First-principles data

crystal	space group	theory	density of states at the Fermi energy [per eV per atom]
tetragonal VFe6Al	P4/mmm, No. 123	r2SCAN meta-GGA	0.52
tetragonal Ca2LaAl	P4mm, No. 99	r2SCAN meta-GGA	0.51
tetragonal MgTi2Ir2CuAl2	P-4m2, No. 115	r2SCAN meta-GGA	0.51
cubic Tb3Rh4Ge13	Pm-3n, No. 223	r2SCAN meta-GGA	0.27
cubic MgPdCuGa	F-43m, No. 216	r2SCAN meta-GGA	0.29
orthorhombic Ta14NbAl	Cmmm, No. 65	r2SCAN meta-GGA	1.10
orthorhombic HfRh6Zn5	Cmmm, No. 65	r2SCAN meta-GGA	0.36
rhombohedral ThPu2C2	R-3m, No. 166	r2SCAN meta-GGA	1.34
tetragonal Ba2CaCu2MoO8	P4/mmm, No. 123	r²SCAN+U	0.11
hexagonal ScCuSn	P6_3mc, No. 186	r2SCAN meta-GGA	0.15
tetragonal CaCo2SiAs	I4mm, No. 107	r2SCAN meta-GGA	0.48
monoclinic Zr3Zn2Ga4	C2/m, No. 12	r2SCAN meta-GGA	0.26
MgRhPt	Imma	r2SCAN meta-GGA	0.48
orthorhombic Sc6Ru5Pt	Cmmm, No. 65	r2SCAN meta-GGA	0.54
Mg3Cu4Ge2	P-62m	r2SCAN meta-GGA	0.36
Rh8Sn	I4/mmm	r2SCAN meta-GGA	1.29
PuFe2Si2	C2/m	r2SCAN meta-GGA	0.82
monoclinic Sc2Ni2Zn3	C2/m, No. 12	r2SCAN meta-GGA	0.51
tetragonal HfNiCu	I4mm, No. 107	r2SCAN meta-GGA	0.37
monoclinic Pd2SbTe2	C2/m, No. 12	r2SCAN meta-GGA	0.48
orthorhombic Cu8Ge2As	Immm, No. 71	r2SCAN meta-GGA	0.25
PdPt6Zn2	C2/m	r2SCAN meta-GGA	0.88
orthorhombic Ca3InH2	Cmcm, No. 63	r2SCAN meta-GGA	0.38
orthorhombic YCoAl4	Pmma, No. 51	r2SCAN meta-GGA	0.29
monoclinic WPd2Pt3	P2/m, No. 10	r2SCAN meta-GGA	0.75
monoclinic Ca3Al2Sn4	C2/m, No. 12	r2SCAN meta-GGA	0.13
tetragonal ZrBi4	I-42m, No. 121	r²SCAN+rVV10	0.53
Mn2Zn6Ga	Fmmm	r2SCAN meta-GGA	0.36
Ti4NbC4	I4/m	r2SCAN meta-GGA	0.42
Ba9In4N	I4/m	r2SCAN meta-GGA	0.77
monoclinic CuAu5	C2/m, No. 12	r2SCAN meta-GGA	0.27
tetragonal VNiGa2	P4/mmm, No. 123	r2SCAN meta-GGA	0.33